DFT results

crystal & space group & system & theory & remark & result \\
\hline
Ti5Co3Al2 & P4/mmm & - & BEEF-vdW & doubtful & N(E) within ~0.2 eV of E_F 0.916 states/eV per atom; spin polarisation near the Fermi level -4.69 %; highest spin magnetic moment among all atomic sites 0.613 μB \\
RhNi4Cu4 & I4/mmm & (001) surface, t_film = 3.5 Å & GGA-PBEsol & - & N(E) within ~0.2 eV of E_F 1.409 states/eV per atom; spin polarisation near the Fermi level -67.00 %; highest spin magnetic moment among all atomic sites 0.744 μB \\
La3In2Ga & P-3m1 & (10-10) surface, 14.1 Å film & GGA-PBEsol & - & N(E) within ~0.2 eV of E_F 0.737 states/eV per atom \\
Sr2Ni2Sn2N & C2/m & (010) surface, t_film = 4.2 Å & r²SCAN+rVV10 & - & N(E) within ~0.2 eV of E_F 0.639 states/eV per atom \\
Ni8InSn2 & Immm & (001) surface, 16.4 Å film & LDA & - & N(E) within ~0.2 eV of E_F 0.959 states/eV per atom \\
Au3CuIn & Pmmn & - & HSE & - & N(E) within ~0.2 eV of E_F 0.282 states/eV per atom \\
Fe7GaAl4 & P-3m1 & (10-10) surface, t_film = 7.0 Å & mBEEF & doubtful: the cells may differ in a second way, such as a distortion that only some of them made, so their differences needn't come from the stated change & N(E) within ~0.2 eV of E_F 0.521 states/eV per atom; spin polarisation near the Fermi level -35.60 %; highest spin magnetic moment among all atomic sites 2.813 μB \\
ScPtAg & P4/nmm & (100) surface, t_film = 8.7 Å & HSEsol+SOC & doubtful & N(E) within ~0.2 eV of E_F 0.371 states/eV per atom \\